DFT results

Calculations on Ag on the Mo site in Ta2W2Mo (R3m, rhombohedral) (substitution level 1/7) with PET-OMat-S (machine-learned potential) yield an energy of substitution of 2.4 eV. With GGA-PBEsol, we obtain for a (001)-oriented orthorhombic PtSi surface (Pnma, orthorhombic) (15.0 Å slab) an electron work function of 4.8 eV. Experiment gives PtSi (Pnma) a work function of 5.4 eV (approximate mid-value of reported values). With DFT-LDA, we obtain for 1T-FeCl2 (P-3m1, trigonal) a N(E) within ~0.2 eV of EF of 0.950 states/eV per atom, a ⟨vF⟩ of 1.143 10⁵ m/s, a spin polarisation near the Fermi level of -100 % and a maximum atom-resolved spin moment of 3.377 μ_B. In the lab, FeCl2 (hexagonal, R-3m) shows an ordered moment of 4.4 μB (for Fe, neutron diffraction). With PBEsol+D3(BJ), we obtain for Na3Li5O4 (P-43m, cubic) a cell volume per atom of 10 Å^3/atom. With GGA-PBEsol, we obtain for HfZr3Nb2C3N3 (Pm) an average nearest-neighbor distance around Hf (CN = 6) of 2.272 Å and an average nearest-neighbor distance around Zr (CN = 6) of 2.279 Å. With DFT-LDA, we obtain for FeCoSi2 (P2_1, monoclinic) (remark: doubtful: it includes the strain energy of another functional's geometry) an E_form of -0.7 eV atom⁻¹. With MACE-MPA-0 (machine-learned potential), we obtain for HfSnSiGeO8 (Imm2) a cell volume per atom of 11 Å^3/atom. Calculations on a sheet of 2H-TaS2 (P63/mmc) (3 layers) with r²SCAN yield a N(E) within ~0.2 eV of EF of 0.728 states/eV per atom. With SevenNet-0 (machine-learned potential), we obtain for CoB (Pnma, orthorhombic) an E_form of -0.4 eV atom⁻¹. With MACE-MPA-0+D3(BJ) (machine-learned potential), we obtain for a neutral missing O atom (next to 2 Zr) in HfZrO4 (P-4m2, tetragonal) (24-atom supercell, referenced to the pure elements) a defect formation enthalpy ΔHf of 5.8 eV. With r2SCAN+SOC, we obtain for a (010)-oriented PtSi2C2Sn surface (Imm2, orthorhombic) (9.7 Å slab) (remark: doubtful: it includes the strain energy of another functional's geometry) a specific surface energy of 1.5 J m-2. Calculations on Hg substituting for Ga in GaAlN2 (Pmc21) (1 in 8) with GGA-PBEsol yield a net magnetic moment of the simulation cell (spin only) of 0.999 μ_B and a maximum atom-resolved spin moment of 0.157 μ_B.